Calculated properties

formula  case  theory  scissile F–P bond length in the transition structure [Å]
bare Ge(111), with adatoms and rest atoms (2×2)  etch step PF3(g) → F (on 1 Ge) + PF2 (on 1 Ge) (PF3 breaking its P-F bond), in-plane cell area of 1.66 nm²  r2SCAN+rVV10  1.84